crystal  symmetry  system  theory  result
tetragonal HfZrCoSi2  I-4m2, No. 119  (1 0 0) slab, 7.6 Å thick film  optB86b-vdW  density of states N(E) averaged over approximately EF ± 0.2 eV 0.951 states/eV per atom; DOS spin polarization near EF -1.50 %; highest spin magnetic moment among all atomic sites 0.042 μ_B
hexagonal MgNi3  P63/mmc, No. 194  (0001) slab, 6.2 Å thick film  DFT (PBEsol)  density of states N(E) averaged over approximately EF ± 0.2 eV 1.329 states/eV per atom; DOS spin polarization near EF -68.81 %; highest spin magnetic moment among all atomic sites 0.566 μ_B; MAE per atom (> 0 for easy axis) -0.078 meV/atom; areal magnetocrystalline anisotropy energy density of the film (easy axis positive) -0.655 mJ/m²; local orbital moment on the most magnetic species 0.038 μ_B
tetragonal MnFe3Ni  I4mm, No. 107  (1 1 0) slab, 3.9 Å thick film  r2SCAN meta-GGA  density of states N(E) averaged over approximately EF ± 0.2 eV 0.525 states/eV per atom; DOS spin polarization near EF -42.30 %; highest spin magnetic moment among all atomic sites 3.959 μ_B
tetragonal BaCu2P2  P4/nmm, No. 129  -  DFT (PBEsol)  density of states N(E) averaged over approximately EF ± 0.2 eV 0.384 states/eV per atom; Voigt–Reuss–Hill shear modulus 51.44 GPa; Young's modulus (Voigt–Reuss–Hill average) 129.4 GPa; single-crystal elastic constant C11 143.3 GPa; single-crystal elastic constant C12 69.47 GPa; single-crystal elastic constant C13 62.00 GPa
VNiGa  P-6m2  -  MS-PBEl  density of states N(E) averaged over approximately EF ± 0.2 eV 0.956 states/eV per atom; ⟨vF⟩ 1.767 10⁵ m/s
monoclinic Hf2CoAu  P21/m, No. 11  (0 1 0) slab, 8.3 Å thick film  HSEsol  density of states N(E) averaged over approximately EF ± 0.2 eV 0.542 states/eV per atom
rhombohedral SrCa2MgAu4  R-3m, No. 166  (10-10) slab, 4.3 Å thick film  HSE06 hybrid DFT  density of states N(E) averaged over approximately EF ± 0.2 eV 0.431 states/eV per atom
monoclinic Cu2In2Sb  C2/m, No. 12  (1 1 0) slab, 10.5 Å thick film  r2SCAN meta-GGA  density of states N(E) averaged over approximately EF ± 0.2 eV 0.294 states/eV per atom
tetragonal Ir4CoAl5  P4/mmm, No. 123  (1 1 0) slab, 6.3 Å thick film  HSE12s  density of states N(E) averaged over approximately EF ± 0.2 eV 0.351 states/eV per atom; DOS spin polarization near EF 6.64 %
tetragonal YAu2Al2  I4/mmm, No. 139  (1 0 0) slab, 4.1 Å thick film  r2SCAN meta-GGA  density of states N(E) averaged over approximately EF ± 0.2 eV 1.087 states/eV per atom
CrPdAs  P-62m  (10-10) surface, 11.2 Å film  r2SCAN meta-GGA  density of states N(E) averaged over approximately EF ± 0.2 eV 0.377 states/eV per atom; DOS spin polarization near EF 42.77 %; highest spin magnetic moment among all atomic sites 3.772 μ_B
orthorhombic V2Pd3  Cmcm, No. 63  (0 0 1) slab, 8.7 Å thick film  r2SCAN meta-GGA  density of states N(E) averaged over approximately EF ± 0.2 eV 1.093 states/eV per atom
Mo2Cr  P-3m1  -  HSE06 hybrid DFT  density of states N(E) averaged over approximately EF ± 0.2 eV 0.461 states/eV per atom; ⟨vF⟩ 8.242 10⁵ m/s
tetragonal Zr8Au  I4/mmm, No. 139  -  EV93  density of states N(E) averaged over approximately EF ± 0.2 eV 1.331 states/eV per atom
hexagonal La2PdCuGe2  P-6m2, No. 187  (11-20) slab, 6.4 Å thick film  HSE06 hybrid DFT  density of states N(E) averaged over approximately EF ± 0.2 eV 0.574 states/eV per atom
tetragonal dizirconium silicide  I4/mmm, No. 139  (0 0 1) slab, 7.6 Å thick film  DFT-LDA  density of states N(E) averaged over approximately EF ± 0.2 eV 1.176 states/eV per atom
tetragonal Zr4CN  I41md, No. 109  (1 1 0) slab, 8.1 Å thick film  DFT (PBEsol)  density of states N(E) averaged over approximately EF ± 0.2 eV 0.928 states/eV per atom
rhombohedral CoPt2Ni  R-3m, No. 166  -  r2SCAN meta-GGA  density of states N(E) averaged over approximately EF ± 0.2 eV 0.806 states/eV per atom; ⟨vF⟩ 4.269 10⁵ m/s; DOS spin polarization near EF -57.20 %; highest spin magnetic moment among all atomic sites 2.071 μ_B
D022 VPt3  I4/mmm, No. 139  (1 0 0) slab, 7.7 Å thick film  DFT-LDA  density of states N(E) averaged over approximately EF ± 0.2 eV 1.228 states/eV per atom; DOS spin polarization near EF 0.95 %; highest spin magnetic moment among all atomic sites 0.312 μ_B
hexagonal ditungsten trinitride  -  two-dimensional structure, 2-layer stack  r2SCAN+rVV10  density of states N(E) averaged over approximately EF ± 0.2 eV 0.358 states/eV per atom
monoclinic Sc4BBrCl4  C2/m, No. 12  (0 1 0) slab, 5.3 Å thick film  r2SCAN+SOC  density of states N(E) averaged over approximately EF ± 0.2 eV 0.638 states/eV per atom
monoclinic Rh4NiZn  C2/m, No. 12  (0 1 0) slab, 11.8 Å thick film  r2SCAN+rVV10  density of states N(E) averaged over approximately EF ± 0.2 eV 1.518 states/eV per atom
monoclinic Pt2Pd8Sn  C2/m, No. 12  (0 0 1) slab, 5.9 Å thick film  r2SCAN meta-GGA  density of states N(E) averaged over approximately EF ± 0.2 eV 1.251 states/eV per atom
trigonal ZnBi2O6  P-31m, No. 162  -  optPBE-vdW  density of states N(E) averaged over approximately EF ± 0.2 eV 0.298 states/eV per atom